- diamond cubic Si (Fd-3m, #227), complex formed by platinum on a lattice site and boron on a lattice site, charge +1, C3v symmetry, local vibrational mode: the only one, 2-fold degenerate: r²SCAN ω_harm 599 cm^-1, harmonic frequency calculated in the 64-atom host supercell with one k-point 600 cm^-1, harmonic local-mode frequency with boron-10 substituted for the defect's boron-11 atom 622 cm^-1
- Si0.5Ge0.5(100)-(2×1) with the single dangling bond of every dimer atom passivated by H, band of the bend of SiH bonded to two Ge and Si (2 modes per cell) at the reacting site after the step Si-H* + Hf(NMe2)4 → Si-Hf(NMe2)3* + HNMe2, computational cell 1.2 nm² in area: r²SCAN+rVV10 (remark: one random arrangement of the alloy; the product may have lower forms) mean harmonic wavenumber weighted by IR intensity 627 cm^-1, harmonic wavenumber after deuteration (H → D) 465 cm^-1
- hexagonal La2O3 (P-3m1), Al on La's site, charge 0, C3 but nearly C3v symmetry, local vibrational mode: the 2nd highest of 3, mostly of atoms other than the defect's Al: PBEsol at r²SCAN's lattice (remark: its lab check passed, but had no case like this) ω_harm 635 cm^-1
- cubic In2O3, complex formed by an oxygen-site vacancy and carbon incorporated on the oxygen sublattice, charge 0, C1 symmetry, local vibrational mode: the only one found about its light atoms: r²SCAN (remark: its lab check passed, but had no case like this; the defect has a further local mode, which wasn't calculated) ω_harm 742 cm^-1, harmonic vibrational wavenumber after ¹²C → ¹³C isotopic substitution of the defect's C 715 cm^-1
- amorphous HfO2 with 6.7 OH per nm², band of the bend of OH bonded to two Hf (the 5th highest in wavenumber of 5 such; one mode per cell), 1.2 nm² cell: GGA-PBEsol (remark: such values missed their lab check in r2SCAN+rVV10; one small patch, and a learned potential made the glass) harmonic vibrational wavenumber ν̃ 650 cm^-1
- sinoite (Si2N2O), complex formed by interstitial hydrogen and carbon incorporated on the nitrogen sublattice, charge 0, C1 symmetry, local vibrational mode: the only one, mainly a stretch of C-H: HSE06 at r²SCAN's lattice ω_harm 3011 cm^-1
- amorphous Si3N4 surface terminated with 4.3 NH2 and 4.3 NH groups per nm², band of the Si-N stretch of NH bonded to two Si (mixed with the rock of NH2 bonded to Si; bend of NH bonded to two Si; one mode per cell), computational cell 1.2 nm² in area: GGA-PBEsol (remark: such values missed their lab check in r2SCAN+rVV10; one small patch, and a learned potential made the glass; less sure, as it couples to atoms that were held) harmonic vibrational wavenumber ν̃ 872 cm^-1
- (101) surface of α-cristobalite SiO2 with 4.9 Q³ silanols/nm², band of the torsion of OH bonded to Mo (one mode per cell) at the reacting site after the step O-MoCl4* + H2O + H2O → O-MoCl3(OH)* + HCl + H2O (earlier: MoCl5 binds at O-H and loses Cl as HCl), computational cell 1.6 nm² in area: GGA-PBEsol (remark: such values missed their lab check in r2SCAN+rVV10; the product may have lower forms) harmonic vibrational wavenumber ν̃ 549 cm^-1